DFT results

sulvanite-type Cu₃TaTe₄ / HSE / calculated smallest direct gap: 2.25 eV
monoclinic WO₃ (space group No. 14) / HSE / calculated smallest direct gap: 3.16 eV; vs experiment: smallest direct gap = 3.5 eV (direct optical gap, photoelectrochemical)